Simulation summary

When the (11-20) surface of NaSmTe2 (R-3m) (9.0 Å thick film) is calculated with PBEsol, the workfunction is 4.67 eV.

When the (001) surface of Ag4Al7 (C2/m) (13.1 Å film) is calculated with r2SCAN, the workfunction is 4.34 eV.

When the (10-10) surface of Co5Ir (P-62m) (3.8 Å thick film) is calculated with PBEsol, the workfunction is 4.49 eV.

When the (10-10) surface of PtScY (P-62m) (12.2 Å thick film) is calculated with HSE06, the workfunction is 2.81 eV.

When the (110) surface of Ag3IrY4 (P4/mmm) (4.9 Å thick film) is calculated with HSE06, the workfunction is 3.10 eV.

We ran LDA on the (10-10) surface of CoSnU (P-62m) (12.0 Å thick film) and found that its workfunction is 3.49 eV.

We ran PBEsol on the (110) surface of Ag4Al3 (C2/m) (8.3 Å film) and found that its workfunction is 4.29 eV.

We ran GAM on the (110) surface of AgBi2F8 (C2/m) (7.0 Å thick film) and found that its workfunction is 6.69 eV.

When the (001) surface of AlFe6Si5 (Immm) (11.7 Å thick film) is calculated with PBEsol, the workfunction is 5.03 eV.

When the (010) surface of Nb3Ru (Cmcm) (9.0 Å thick film) is calculated with r2SCAN, the workfunction is 4.38 eV.

When a (001)-cut slab of MoV (roughly 12 Å in thickness, a {100} face of the cubic parent, outermost molybdenum substituted with chromium) is calculated with LDA, the workfunction is 4.14 eV.

When a (0001)-cut slab of CuPt2 (with a thickness of about 13 Å) is calculated with HSE12, the workfunction is 5.79 eV.

We ran HSE06 on a (100) film of LaPdAuGe2 (about 9 Å thick (on the ordered crystal's own axes), with Cu for the outermost Au) and found that its workfunction is 4.04 eV.

We ran LDA on the (110) surface of Ag7Al3 (Pmm2) (9.4 Å thick film) and found that its workfunction is 4.65 eV.

We ran optB88-vdW on the (110) surface of AgIr2Mg3 (P4/mmm) (11.2 Å thick film) and found that its workfunction is 4.70 eV.

When a (001)-cut slab of Ca3In4Ni4 (thickness ≈ 8 Å, indices referred to the ordered cell, Ga substituted for the outermost In) is calculated with PBEsol, the workfunction is 4.19 eV.

When a (10-10)-cut slab of GaSc3 (approximately 11 Å thick, with Ti on the outermost Sc sites) is calculated with HSE06 (remark: doubtful), the workfunction is 3.41 eV.

When a (001)-cut slab of In5Ir2 (approximately 11 Å thick, with La on the outermost In sites) is calculated with r2SCAN, the workfunction is 4.06 eV.

When the (110) surface of AsSc4Se4 (I4/m) (6.0 Å thick film) is calculated with r2SCAN, the workfunction is 3.75 eV.

When the (11-20) surface of Al3Pd4Ti (R-3m) (10.9 Å thick film) is calculated with HSE06, the workfunction is 4.57 eV.

We ran BEEF-vdW on a (010)-cut slab of In5P2Sb3 (thickness ≈ 9 Å, indices referred to the ordered cell, Al substituted for the outermost In) and found that its workfunction is 4.68 eV.

When the (100) surface of Pt4In (I4/m) (9.4 Å film) is calculated with PBEsol, the workfunction is 5.11 eV.

When the (001) surface of Ag5Au6Cu (Immm) (12.1 Å thick film) is calculated with SG4, the workfunction is 4.51 eV.

We ran r2SCAN on the (110) surface of TiPd4 (I4/m) (4.4 Å film) and found that its workfunction is 4.72 eV.